DFT results

Within r2SCAN+rVV10, CuGePS (space group R3m) (remark: doubtful: it includes the strain energy of another functional's geometry) is found to have a formation energy per atom of -0.32 eV per atom. Within HSE06, trigonal Ti6Sn2O (space group No. 164) (remark: doubtful: it includes the strain energy of another functional's geometry) is found to have a formation energy per atom of -0.91 eV per atom. trigonal ZnIr2Sn2 (space group No. 164) was studied in LDA+SOC (remark: doubtful: it includes the strain energy of another functional's geometry), where its formation energy per atom equals -0.20 eV per atom. orthorhombic La2AgCu3 (space group No. 25) was studied in HSE06 (remark: doubtful: it includes the strain energy of another functional's geometry), where its formation energy per atom equals -0.21 eV per atom. Within PBEsol, rhombohedral SnPb3 (space group No. 160) is found to have a formation energy per atom of 0.25 eV per atom. Within HSE06, tetragonal Nb2VRh (space group No. 123) is found to have a formation energy per atom of -0.35 eV per atom. rhombohedral Li2ZrCl6 (space group No. 148) was studied in LDA, where its formation energy per atom equals -2.04 eV per atom. monoclinic AgBSe2 (space group No. 15) was studied in RPA@r2SCAN, where its formation energy per atom equals -0.12 eV per atom. Within MACE-MPA-0 (machine-learned potential), orthorhombic CuInSb (space group No. 69) is found to have a formation energy per atom of 0.09 eV per atom. cubic TaGe (space group No. 225) was studied in r2SCAN-L, where its formation energy per atom equals 0.13 eV per atom. Within r2SCAN, rhombohedral Hg2Cd3S3Te2 (space group No. 160) is found to have a formation energy per atom of -0.48 eV per atom. Ti4S2Se5Te (space group P3m1) was studied in LDA (remark: doubtful: it includes the strain energy of another functional's geometry), where its formation energy per atom equals -1.16 eV per atom. hexagonal Sc2S (space group No. 186) was studied in r2SCAN+SOC, where its formation energy per atom equals -1.41 eV per atom. Within optPBE-vdW, BeZnPb2SbPAs2 (space group P1) is found to have a formation energy per atom of 0.01 eV per atom. orthorhombic MnFe2In3 (space group No. 65) was studied in PBEsol, where its formation energy per atom equals 0.25 eV per atom. tetragonal Sr2Pt2GaGe (space group No. 99) was studied in r2SCAN-L, where its formation energy per atom equals -0.72 eV per atom. GaB3As2PSb (space group Cm) was studied in r2SCAN, where its formation energy per atom equals 0.07 eV per atom. Ba2LaTaO6 (space group C2/m) was studied in mBEEF, where its formation energy per atom equals -3.39 eV per atom. Si3CO8 (space group P1) was studied in N12 (remark: doubtful: it includes the strain energy of another functional's geometry), where its formation energy per atom equals -2.35 eV per atom. Within vdW-DF-cx, WAg5 (space group R32) (remark: doubtful: it includes the strain energy of another functional's geometry) is found to have a formation energy per atom of 0.58 eV per atom. Within HSE06, BeCuAgGeTe4 (space group I-4) is found to have a formation energy per atom of -0.21 eV per atom. Within PBEsol, rhombohedral SrMgPd2 (space group No. 166) is found to have a formation energy per atom of -0.54 eV per atom. Within r2SCAN, cubic ScTa2 (space group No. 227) is found to have a formation energy per atom of 0.24 eV per atom. Within rev-vdW-DF2, tetragonal Ni4AuSn3 (space group No. 123) (remark: doubtful: it includes the strain energy of another functional's geometry) is found to have a formation energy per atom of -0.07 eV per atom. Ag2HgGeS3Se (space group Cm) was studied in HSE06, where its formation energy per atom equals -0.31 eV per atom. Within PET-OMat-S (machine-learned potential), orthorhombic HgMgSe2 (space group No. 26) is found to have a formation energy per atom of -0.71 eV per atom. Within LDA, half-Heusler TaRhSn is found to have a formation energy per atom of -0.48 eV per atom. BaPtAs2 (space group P2/m) was studied in HSE06, where its formation energy per atom equals -1.01 eV per atom. Within r2SCAN, InCdF3 (space group Pm-3m) is found to have a formation energy per atom of -2.14 eV per atom. orthorhombic WRu2Ag (space group No. 63) was studied in optB88-vdW (remark: doubtful: it includes the strain energy of another functional's geometry), where its formation energy per atom equals 0.35 eV per atom. Within SOGGA11, LuTaO4 (space group C2/m) (remark: doubtful: it includes the strain energy of another functional's geometry) is found to have a formation energy per atom of -2.90 eV per atom. Within PBEsol+D3(BJ), cubic Na8SeS3 (space group No. 221) (remark: doubtful: it includes the strain energy of another functional's geometry) is found to have a formation energy per atom of -1.14 eV per atom.